Calculations on Fe6NiPt12 (R-3) with DFT-r2SCAN yield a Fe 3d projected DOS at the Fermi level (states/eV per Fe atom) of 0.99, a Ni 3d projected DOS at the Fermi level (states/eV per Ni atom) of 1.62 and a Pt 5d projected DOS at the Fermi level (states/eV per Pt atom) of 0.43.
With r2SCAN shifted to the HSE06 gap, we obtain for CsS2IO8 (C2/m) an index of refraction at 589 nm approximately perpendicular to the bc-plane of 1.54, a RI at 589 nm (along b) of 1.84 and a refractive index at 589 nm at 6° to the c axis of 1.86.
With DFT-r2SCAN, we obtain for Sc6ZrSn (P4/mmm) an interband contribution to ε_2 at 0.5 eV of 70, an interband contribution to ε_2 at 0.75 eV of 52, an interband contribution to ε_2 at 1 eV of 33, an interband contribution to ε_2 at 1.25 eV of 28, an interband contribution to ε_2 at 1.5 eV of 25 and an interband contribution to ε_2 at 2 eV of 17.
Calculations on AgPdIrF6 (P42nm) with DFT-r2SCAN yield an electron density-of-states effective mass of 15 mₑ, an electron effective density of states (Nc) at room temperature of 1.4e+21 per cm³, an energy distance to the next-lowest conduction band with the same spin orientation of 0.00 eV, an effective mass of a hole (m*_h) of 9.2 mₑ, a density of states effective mass of holes of 6.8 mₑ and an effective DOS N_v (T = 300 K) of 4.4e+20 per cm³.
With r2SCAN+rVV10, we obtain for In2Te2S (Imm2) an elastic constant C11 of 55.7 GPa, an elastic constant C12 of 6.6 GPa, an elastic constant C13 of 16.7 GPa, an elastic constant C22 of 74.2 GPa, an elastic constant C23 of 17.5 GPa and an elastic constant C33 of 26.1 GPa.
With DFT-r2SCAN, we obtain for BaB2O3(OH)2 (P2/c) a K_0 of 93 GPa.
Calculations on Ir4InSn6 (I-42m) with DFT-r2SCAN yield a R(450 nm) of 45 %, a R(550 nm) of 42 %, a R(633 nm) of 40 % and a R(650 nm) of 40 %.
With r2SCAN+rVV10, we obtain for K3Sc2AlSe6 (C2/m) a ΔH_f of -1.64 eV per atom.
With DFT-r2SCAN, we obtain for HfCu2P2 (P-3m1) a K_0 of 140 GPa.
With r2SCAN+rVV10, we obtain for Ba3Pd2As4 (C2/m) a ΔH_f of -1.08 eV per atom.
Calculations on Y2MnPt3Ga4 (P-4m2) with DFT-r2SCAN yield a highest spin moment in any atom-centred sphere of 3.77 μB.
Calculations on Ca2Bi3 (Immm) with r2SCAN+rVV10 yield a R(450 nm) of 55 %, a R(550 nm) of 56 %, a R(633 nm) of 53 % and a R(650 nm) of 52 %.